Calculated properties

crystal, space group, system, theory, remark, result
LuGa3, Pm-3m, r2SCAN structure, r²SCAN + Boltzmann transport with a constant mean free path, this method missed its lab check, effective carrier density derived from the magnitude of the averaged Hall coefficient at 295 K 18.9 ×10²² cm⁻³; μH/λ at 295 K (mean free path λ in nm) 0.362 cm²/Vs
clean MgO(100) surface, -, "etch step PF3(g) → F (on 2 Mg) + PF2 (on 2 Mg and 1 O) (PF3 breaking its P-F bond), simulation cell of 1.41 nm²", rev-vdW-DF2//r²SCAN+rVV10, not checked against measurements; the path starts from an adduct; the product is barely a minimum; the saddle covers only a later part of the step; the saddle covers only part of the step; the saddle may be that of another motion, ΔE‡_rev 0.00 eV